DFT results

According to PBEsol, the Σ9 (221)[1-10] symmetric tilt grain boundary in rock-salt MgO (remark: not checked against measurements) has a grain boundary energy of 2.165 J/m².
At the a mean-field microkinetic model on r²SCAN+rVV10//rev-vdW-DF2 (worse than guessing on published processes) level, thermal ALD of WSi2 on Si-terminated tetragonal WSi2(112) from WCl5, then SiCl4, then H2 (doses: 10 Pa for 2 s then 100 Pa for 10 s then 100 Pa for 10 s, with 5 s purges) (remark: this model missed its lab check; some by-products' volatility is assumed; saturation is unsure, as dense layers rebuild the surface; no growth of WSi2, with solid WCl2 favoured; that may be false, as this functional puts deposition too far uphill) shows a net Si growth per cycle (200 °C) of 0.00 atoms/nm² and a net W growth per cycle (200 °C) of 0.00 atoms/nm².
According to r²SCAN ΔSCF, an O atom (neighbours Ga at 1.88 Å (which has 5 O), Zn at 2.08 Å (4 O), In at 2.12 Å (5 O), Zn at 2.44 Å (5 O)) in am-InGaZnO4 (defect-free, quenched sample 7) (remark: not checked against measurements; a learned potential made the glass) has a core-level O 1s binding-energy shift (relative to its element's mean in the defect-free film) of -0.37 eV.
According to rev-vdW-DF2, C absorbed interstitially below the stepped Ir(211) surface (1.4 C atoms/nm², most stable site 2.15 to 4.3 Å deep) (remark: this method missed its lab check on pure metals) has an absorption energy (C taken from gaseous CH4 minus 2 H2, negative if exothermic) of 3.48 eV and an energy relative to C on the surface of 2.26 eV.
At the r²SCAN level, O trapped at a vacancy of Ti in TiAlN2 in I41/amd (O next to 1 N and 1 Al, one Al atom moved from its own site to a site of Ti, host N displaced off the lattice sites) shows a vibrational energy ħω of O in the fixed host (lowest of three modes) of 42 meV, a vibrational energy ħω of O in the fixed host (middle of three modes) of 61 meV and a vibrational energy ħω of O in the fixed host (highest of three modes) of 99 meV.
At the RPBE//rev-vdW-DF2 level, cyclo[CH2CH2CH2CHCHCH] adsorbed on Rh(211) (remark: the same calculation in rev-vdW-DF2 missed its lab check) shows a formation energy (against CH4(g) and H2(g)) of 5.45 eV.
According to ωB97M-V//r²SCAN+rVV10, AlMe3 adsorbed on Si0.5Ge0.5(100)-(2×1), with one H on each dimer atom (coverage 0.82 per nm², intact) (remark: not checked against measurements; one random arrangement of the alloy; counts from the monomer, though the vapour can be largely dimers; at best metastable, as a reacted form is lower in r2SCAN+rVV10) has an adsorption energy (negative if bound) of -0.61 eV.
At the r²SCAN on HSE06 geometries level, interstitial H (H_i) in rutile TiO2 in P4_2/mnm (charge 0, spin 1/2, about C1 symmetry, nucleus: Ti with 6 O at 1.91 to 2.00 Å, 3.5 Å from the atom with the most spin) (remark: hardly checked against measurements for such a metal; the orbital term is left out, and may be large; in a test radical the isotropic part was over 25% off the all-electron value) shows an axial ⁴⁷Ti hyperfine coupling b (A∥ = a + 2b) of -0.56 MHz.
At the ωB97M-V/SMD//B3LYP-D4 level, the aqueous cleavage of the Si-C bond of Si(OH)2F-CH2SiH3 (a cluster model of SiC or SiCO) by HF (3 further explicit waters, etchant at 1 mol/L, direct path with no adduct) (remark: this method missed its lab check) shows a Gibbs energy of the reactant complex relative to the separated reactants (25 °C) of 19.7 kJ/mol, a Gibbs energy of the transition state relative to the separated reactants (Si-F forms, Si-C breaks and 3 H transfers, 25 °C) of 152.7 kJ/mol and a Gibbs energy of the product complex relative to the separated reactants (25 °C) of -72.3 kJ/mol.
According to PBE0-D3(BJ), the gas-phase reaction ReO3(OiPr) → ReO3H + Me2CO (remark: not checked against measurements) has a reaction enthalpy at 298 K of 134.9 kJ/mol and a reaction entropy at 298 K and 1 bar of 173 J/(mol K).
At the HSE06 level, substitutional Cr on the Mo site next to S vacancy in freestanding 2H-MoS2 monolayer (remark: such sites, shapes and spins missed their lab check) shows a net spin moment (charge -2) of 2 μB, a distance from the Cr atom to its nearest neighbour, S (charge -2) of 2.30 Å and a Bader charge of the Cr atom (charge -2) of 1.19 e.
According to rev-vdW-DF2, OH adlayer on the Co/Si-terminated CoSi2(110) surface (1.21 nm² cell) has a work function (13.2 per nm²) of 4.01 eV and a mean Bader charge per adsorbate (13.2 per nm²) of -0.76 e.
At the PBEsol level, antipolar orthorhombic (Pbca) Hf0.5Zr0.5O2 doped with 3.12 cat.% Ca, charge-compensated by oxygen vacancies on 1.56% of the O sites (clamped to the polar phase's (111) plane at -2% biaxial strain, in its own lowest orientation, one quasi-random Zr16Hf15CaO63 cell) (remark: not checked against measurements) shows a shortest edge of the pseudocubic cell of 4.984 Å, a middle edge of the pseudocubic cell of 5.049 Å and a longest edge of the pseudocubic cell of 5.202 Å.
According to RPBE//rev-vdW-DF2, the RuCl2(CO)/Ru(0001) adsorption system (remark: the same calculation in rev-vdW-DF2 missed its lab check; some starts fell apart, so it may be short-lived) has a formation energy (against Ru(s), CH4(g), H2O(g), HCl(g) and H2(g)) of 0.87 eV.
At the DD-RSH-CAM level, W on Cd's site in wurtzite CdS in P63mc (remark: spin-orbit coupling matters here, and is left out; not converged with the cell's size; less sure for a partly filled d or f shell) shows a transition level above valence band (+1/0) of 2.76 eV and a transition level below conduction band (+1/0) of 0.05 eV.
At the harmonic transition-state theory on RPBE//rev-vdW-DF2 level, the reaction Mo(NH2)Cp2* → MoCp2(NH)* + H* on Mo/N-terminated β-Mo2N(001) (remark: the program warned about an electronic state) shows a log10 of the backward rate constant in s⁻¹ (300 °C, per site at unit coverages) of 1.9.
According to transition-state theory on r²SCAN+rVV10, the reaction [C6H5O]* + MoCl5 → Cl* + [C6H5O]MoCl4* at a full inhibitor layer of phenol (bound by phenol → C6H5O* + ½ H2; 2.6 per nm²) on bare Mo(110) (1.54 nm² cell, gas at 10 Pa) (remark: not checked against measurements; each molecule is taken to wait as the bound ion; the adsorbed precursor is ionized, so this holds only at about one per cell; with estimated vibrations) has a log10 of the prefactor of the reaction from the adsorbed state in s⁻¹ (400 °C) of 12.0 and a log10 of the rate constant of the reaction from the adsorbed state in s⁻¹ (400 °C) of 6.2.
According to ωB97M-V//ωB97X-D3(BJ), the gas-phase dissociative ionization e⁻ + n-C4H10 → nBu + H⁺ + 2 e⁻ (parent molecule: butane) has a thermochemical threshold energy at 0 K of 17.73 eV.
According to rev-vdW-DF2, Rh(acac)3 adsorbed on Si-terminated MnP-type RhSi(011) (axes b < a < c) (acac: acetylacetonate) has a shortest bond from adsorbate C to surface Si of 2.05 Å, a shortest bond from adsorbate C to surface Rh of 2.23 Å, a shortest bond from adsorbate O to surface Si of 1.76 Å, a longest C-C bond length within the adsorbate of 1.52 Å, a longest Rh-O bond length within the adsorbate of 2.05 Å and a longest C-O bond length within the adsorbate of 1.46 Å.
At the ωB97M-V with measured sublimation enthalpies and rev-vdW-DF2's formation energy of the solid level, the reaction Rh(acac)3(g) + AlH3(N(CH3)3)(g) → RhAl(s) + N(CH3)3(g) + 3 CH2CCHCCH(g) + 6 H2O(g) (acac: acetylacetonate) (remark: this method missed its lab check) shows a reaction enthalpy at 298 K of 7.88 eV.
At the rev-vdW-DF2//r²SCAN+rVV10 level, the reaction Co* + HCOOH(g) → Co(HCOO)* + H* (on O) at a top Co atom (originally bonded to 5 O) on bare CoO(100) (1.42 nm² cell) (remark: not checked against measurements; its electronic state is in doubt) shows a reaction energy of the ligand's uptake of -1.39 eV.
At the HSE06 level, Ag at a substitutional site (Ag_Si) in Si (in its lowest form at each charge) (remark: a charge isn't stable at this strain) shows a change in formation energy at a hydrostatic volume change of -1.5% (charge -2, Fermi level at the valence band top) of 39 meV, a change in formation energy at -2% biaxial strain in the (001) plane in the most favourable orientation (charge -2, Fermi level at the valence band top) of -231 meV, a change in formation energy at +2% biaxial strain in the (001) plane in the most favourable orientation (charge -2, Fermi level at the valence band top) of -571 meV and a change in formation energy at +1% strain under uniaxial stress along [110] in the most favourable orientation (charge -2, Fermi level at the valence band top) of -133 meV.
According to ωB97M-V//ωB97X-D3(BJ), the gas-phase DI channel e⁻ + BCl2(NH2) → 2e⁻ + BCl(NH2)⁺ + Cl (remark: not checked against measurements) has a thermochemical threshold energy at 0 K of 11.95 eV.
According to r²SCAN, an O vacancy holding two H (charge +1; as two H on metals; the missing O was bonded to 1 In and 3 Zn; nearest metals In at 1.9 Å, Zn at 2.1 Å, Zn at 2.2 Å, Zn at 2.4 Å and In at 3.3 Å) in amorphous In-Zn oxide (In:Zn = 1:3) (remark: not checked against measurements; a learned potential made the glass; the structure isn't a minimum in HSE06; this form is never the stable one in HSE06) has a standard deviation of the whole ESR pattern from In, Ga and H hyperfine splittings of 12.2 mT, a standard deviation of the whole ESR pattern from In, Ga and H hyperfine splittings (without the nucleus that adds most) of 3.0 mT and a participation ratio of the spin (as a share of a cell of about 150 atoms) of 0.048.
According to LDA, Ca/Ge co-substituted wurtzite GaN with cation-site fractions of 16.7% Ca and 16.7% Ge (stress-free, one quasi-random Ga32Ca8Ge8N48 cell) (remark: the same calculation in r2SCAN+rVV10 missed its lab check) has an optical permittivity perpendicular to c of 6.00 and an optical permittivity along c of 6.11.
According to r²SCAN+rVV10, tetragonal (P42/nmc) ZrO2 with La on 12.5% of the cation sites, Ti on 6.25% of the cation sites and compensating vacancies on 3.12% of the O sites (stress-free, one quasi-random Zr26La4Ti2O62 cell) (remark: the tetragonal cell is distorted, and is tetragonal only on average) has an effective coordination number of O of 3.2 and a mean bond length of O of 2.148 Å.
At the B3LYP-D4/C-PCM level, the second intermediate in the aqueous cleavage of the Si-Si bond of Si(GeH3)(SiH3)(OH)-SiH3 (a cluster model of SiGe) by HF2⁻ (3 further explicit waters, etchant at 1 mol/L, associative path; at this point: with the bond broken and a new group on the center) shows a Si-Si distance (bond to the leaving group) of 4.018 Å, a Si-F distance (new bond) of 1.651 Å and an angle between the new bond and the bond to the leaving group of 178 degrees.
At the LC-ωPBE-D3(BJ)/SMD//B3LYP-D4 level, Sc-O bond breaking by F⁻(aq) in Sc2O3 modeled as a Sc(OH)2(H2O)-OSc(OH)2(H2O) cluster (3 further explicit waters, etchant at 1 mol/L, a path on which the metal first binds the new group) (remark: this method missed its lab check; includes the metal's uptake of water; the metal may hold too few waters; forms with a further bridge, which can be much lower, were left out) shows a Gibbs energy of the reactant complex relative to the separated reactants (25 °C) of -31.9 kJ/mol, a Gibbs energy of the first transition state relative to the separated reactants (Sc-F forms, 25 °C) of 4.8 kJ/mol, a Gibbs energy of the intermediate relative to the separated reactants (with the bond whole and a new group other than water on the metal, 25 °C) of -68.1 kJ/mol, a Gibbs energy of the second transition state relative to the separated reactants (Sc-O breaks, 25 °C) of -22.2 kJ/mol and a Gibbs energy of the product complex relative to the separated reactants (25 °C) of -25.8 kJ/mol.
According to r²SCAN ΔSCF on r²SCAN+rVV10 geometries, a C atom (bonded to 3 F and C; one of 2 alike) of intact adsorbed hexafluoroacetylacetone (enol) on pristine NiAl (110) facet (coverage 1.08 per nm²) (remark: not checked against measurements) has a core-level C 1s binding-energy shift (relative to C bonded to 3 F and C in gaseous Hhfac, 1.34, 1.34, 1.34 and 1.52 Å from its heavy neighbours, after adding the adsorbate-free surface's work function) of -2.70 eV, an initial-state part of the C 1s shift (relative to C bonded to 3 F and C in gaseous Hhfac, 1.34, 1.34, 1.34 and 1.52 Å from its heavy neighbours, after adding the adsorbate-free surface's work function) of -0.47 eV and a final-state (screening) part of the C 1s shift (relative to C bonded to 3 F and C in gaseous Hhfac, 1.34, 1.34, 1.34 and 1.52 Å from its heavy neighbours, after adding the adsorbate-free surface's work function) of -2.23 eV.
According to binary-encounter-Bethe (BEB) theory on Hartree-Fock orbitals with an ωB97M-V threshold, gaseous CuCl(C2H4) (name: chloro(ethylene)copper) (remark: not checked against measurements; Hartree-Fock's electronic state may differ from DFT's) has a total electron-impact ionization cross section at 10 eV of 0.128 Å², a total electron-impact ionization cross section at 12 eV of 0.770 Å², a total electron-impact ionization cross section at 15 eV of 1.90 Å², a total electron-impact ionization cross section at 20 eV of 3.90 Å², a total electron-impact ionization cross section at 30 eV of 6.98 Å² and a total electron-impact ionization cross section at 50 eV of 9.90 Å².
At the r²SCAN level, an O atom (bonded to 4 In; 3.06 Å from the defect) (the higher in coupling of 2 such) at an O vacancy holding two H (charge 0; as two H on metals; the missing O was bonded to 4 In; nearest metals In at 2.1 Å, In at 2.4 Å, In at 2.7 Å, In at 2.8 Å and In at 3.5 Å) in am-In2O3 (remark: such values missed their lab check; a learned potential made the glass; includes a lasting rearrangement of the glass) shows a quadrupole coupling C_Q of ¹⁷O of 2.50 MHz and a field-gradient asymmetry η of 0.28.
At the r²SCAN molecular dynamics level, the recoil ejection of Al from the surface of bare α-Al2O3(1-102) (kick along the outward normal to the Al atom, which has 5 Al-O bonds to the surface and lies 0.41 Å below the highest atom, 1.22 nm² cell at 0 K, one trajectory after a recoil of 19.8 eV) shows a rise of the Al (at 42.14 fs) of 3.53 Å, a rise of the Al (at 51.17 fs) of 4.05 Å, a rise of the Al (at 61.05 fs) of 4.55 Å, a rise of the Al (at 71.77 fs) of 5.05 Å and a rise of the Al (at 83.26 fs) of 5.54 Å.